Calculated properties

Q: What does LDA give for S-site Se in a sheet of hafnium disulfide (1 in 24)?
A: The ionization energy is 6.51 eV.

Task: estimate the HSE06 result for the (11-20) facet of trigonal InSbSn (#156) (8.6 Å film).
Answer: work function 4.20 eV

Q: What does PBEsol+DMFT give for the (10-10) facet of hexagonal Co5W (#189) (11.3 Å film)?
A: The calculated band gap is 0.00 eV.

Task: estimate the r2SCAN+rVV10 result for Co-site Rh in orthorhombic CoScSn4 (#69) (1 in 4).
Answer: density of states within about 0.4 eV of the Fermi level 0.464 states/eV per atom

Q: What does PBEsol give for a neutral Ta-on-Nb antisite in Hf2TaNbC4 (R-3m) (32-atom cell)?
A: The density of states within about 0.4 eV of the Fermi level is 0.286 states/eV per atom.

Task: estimate the HSE12s result for neutral interstitial La in trigonal Cl3H2ILa2 (#156) (32-atom cell).
Answer: calculated gap between filled and empty levels 0.058 eV, net spin moment of the cell 3 μB and largest spin moment on one atom 0.333 μB

Task: estimate the r2SCAN+SOC result for the (110) surface of Pt4CuGa (C2/m) (10.8 Å film).
Answer: calculated band gap 0.00 eV

Q: What does PBEsol give for Pt substituting for Rh in NbRhSi (Pnma) (1 in 8)?
A: The substitution energy is 0.03 eV.

Q: What does HISS give for the (001) surface of Ag2ZnF5 (Cmcm) (15.9 Å film)?
A: The work function is 7.96 eV.

Task: estimate the HISS result for the (010) surface of Fe3Si4 (C2/m) (9.0 Å film) (remark: doubtful: it includes the strain energy of another functional's geometry).
Answer: surface energy 1.52 J/m²

Q: What does rVV10 give for triclinic Cl3INV (#2) (remark: doubtful)?
A: The electron effective mass is 6.37 electron masses.

Task: estimate the r2SCAN result for the (11-20) surface of Zr2NiAsP (P63/mmc) (5.7 Å film).
Answer: mean distance to the nearest neighbour 2.458 Å, distance between the film's outermost nuclei 4.258 Å and shortest distance between two atoms 2.175 Å